DFT results

a-In–Ga–Zn–O with cation ratio In:Ga:Zn = 3:1:1, O atom (bonded to 2 In and 2 Zn at 2.01 to 2.21 Å), defect-free, quenched sample 2 by r²SCAN with semicore states (remark: such values missed their lab check; a learned potential made the glass) => ¹⁷O quadrupolar coupling constant C_Q -2.37 MHz